First-principles data

hexagonal ScInS3 (10-10) surface (space group P6_3/mmc), 7.2 Å film
functional: PET-OMat-S (machine-learned potential)
surface energy: 0.32 J/m2

hexagonal InNi4Sb (11-20) surface (space group P-6m2), 6.3 Å film
functional: GGA-PBE
remark: doubtful: it includes the strain energy of another functional's geometry
surface energy: 0.88 J/m2

rhombohedral TaTiCN (11-20) surface (space group R3m), 9.2 Å film
functional: r2SCAN meta-GGA
remark: doubtful: it includes the strain energy of another functional's geometry
surface energy: 3.07 J/m2

NiAl (space group R-3m), (10-10) surface, 3.9 Å film
functional: MACE-MPA-0 (machine-learned potential)
surface energy: 1.62 J/m2